DFT results

When a (10-14) grain boundary in Ru, second form is calculated with r2SCAN (VASP, on a learned potential's structure, mesh ang: 32), the grain boundary energy per unit area is 1.91 J m-2.